{"formula": "Zn2SnO4", "sg": "Pbam", "case": "+1% biaxial strain in the (001) plane, other dimensions held", "xc": "PBEsol", "strain energy per atom [meV atom⁻¹]": 2.582, "⟨σ∥⟩ (tension positive) [GPa]": 3.495}